Computed values

[LDA] CsRb2I3 (P-3m1) (remark: doubtful: it includes the strain energy of another functional's geometry): ΔE_f = -1.76 eV per atom
[LDA] Bi2SbAsSe2Te4 (Pm): ΔE_f = -0.18 eV per atom